Calculated properties

Task: estimate the LAK result for Ni2AgSn in P63/mmc.
Answer: formation energy 0.17 eV per atom